Calculated properties

Formula & Symmetry & Method & Result & expt. \\
\hline
ZrTe5 (zirconium pentatelluride) & Cmcm, No. 63 & r2SCAN+D4 & density 5.87 g/cm³; energy above competing phases -25 meV/atom; states at Fermi level 0.02 per eV per atom & density = 6.102 g/cm³ (X-ray lattice constants) \\
K2LiO24Si8Ti4 & P-1, No. 2 & r²SCAN & density 3.13 g/cm³; energy above competing phases 15 meV/atom; cohesive energy 6.26 eV/atom & - \\
Cu4NaO5 & P-1, No. 2 & r²SCAN & density 5.53 g/cm³; energy above competing phases 41 meV/atom; cohesive energy 3.97 eV/atom & - \\
La3InHf5Se3S10 & C2/m & r²SCAN & density 6.20 g/cm³; cohesive energy 5.68 eV/atom; states at Fermi level 0.274 per eV per atom & - \\
Be6CsP15Si9 & Cmcm, No. 63 & r2SCAN+rVV10 & density 2.66 g/cm³; energy above competing phases 17 meV/atom; cohesive energy 4.31 eV/atom & - \\
body-centered cubic silver & - & r²SCAN & density 10.29 g/cm³; cohesive energy 2.84 eV/atom; states at Fermi level 0.271 per eV per atom & Ag (Fm-3m): cohesive energy = 284.55 kJ/mol, or 2.9492 eV per atom (298 K); Ag (phase not stated): density = 10.5 g/cm³ (293 K, cubic) \\
BaBiInO6W & P2_1/m, No. 11 & r²SCAN & density 7.84 g/cm³; energy above competing phases 199 meV/atom; cohesive energy 5.27 eV/atom & - \\
Cu3OPSe3 & Cm, No. 8 & r²SCAN & density 5.22 g/cm³; energy above competing phases 122 meV/atom; cohesive energy 3.60 eV/atom & - \\
Ba3SiTeSe4 & I4/mcm & r²SCAN & density 5.05 g/cm³; energy above competing phases 47 meV/atom; cohesive energy 4.33 eV/atom & - \\
Co2LaNaO5 & Pnma, No. 62 & r2SCAN+U & density 5.91 g/cm³; energy above competing phases 30 meV/atom & - \\
Ga2Nb11O18 & P-1, No. 2 & r²SCAN & density 5.97 g/cm³; energy above competing phases 79 meV/atom; cohesive energy 6.53 eV/atom & - \\
In2Mg29Te32 & P-42m, No. 111 & r2SCAN+rVV10 & density 3.92 g/cm³; energy above competing phases 21 meV/atom; cohesive energy 3.15 eV/atom & - \\
La5LuN22Si12 & P4nc, No. 104 & HSE06 & density 5.08 g/cm³; energy above competing phases 4 meV/atom & - \\
BrC7Ga4Sc2Zr10 & R-3m, No. 166 & GGA-PBEsol & density 6.28 g/cm³; energy above competing phases 23 meV/atom; states at Fermi level 0.32 per eV per atom & - \\
Nb14O28Sr5 & P-6, No. 174 & r²SCAN & density 5.43 g/cm³; energy above competing phases 121 meV/atom; cohesive energy 6.56 eV/atom; states at Fermi level 0.15 per eV per atom & - \\
AsOSSbSe & P2_1/c, No. 14 & r2SCAN+D4 & density 4.82 g/cm³; energy above competing phases 35 meV/atom & - \\
CHf2N3Sc2 & R-3m, No. 166 & r²SCAN & density 8.85 g/cm³; energy above competing phases 49 meV/atom; cohesive energy 7.20 eV/atom; states at Fermi level 0.15 per eV per atom & - \\
Fe2(SO4)3 & R-3 & r²SCAN & density 3.02 g/cm³; energy above competing phases -176 meV/atom; cohesive energy 4.58 eV/atom & density = 3.097 g/cm³ \\
tetragonal calcium disilicide & - & r²SCAN & density 2.61 g/cm³; energy above competing phases 24 meV/atom; cohesive energy 4.21 eV/atom; states at Fermi level 0.25 per eV per atom & density = 2.58 g/cm³ (α-ThSi2 type, high-pressure high-temperature synthesised form, X-ray diffraction) \\
BrFNb2O11Ta3 & P1, No. 1 & r2SCAN+D4 & density 5.84 g/cm³; energy above competing phases 77 meV/atom; states at Fermi level 0.20 per eV per atom & - \\
KSc24Te27 & C2/m, No. 12 & r2SCAN+rVV10 & density 5.49 g/cm³; energy above competing phases 28 meV/atom; cohesive energy 4.64 eV/atom; states at Fermi level 0.56 per eV per atom & - \\
AuCuGa2O4 & P-6m2, No. 187 & r²SCAN & density 8.40 g/cm³; energy above competing phases 77 meV/atom; cohesive energy 4.46 eV/atom & - \\
MnN18Nb35 & P1, No. 1 & r²SCAN & density 8.16 g/cm³; energy above competing phases 19 meV/atom; cohesive energy 6.85 eV/atom & - \\
Nb13O33 & C2, No. 5 & r²SCAN & density 4.50 g/cm³; energy above competing phases 32 meV/atom; cohesive energy 6.68 eV/atom; states at Fermi level 0.17 per eV per atom & - \\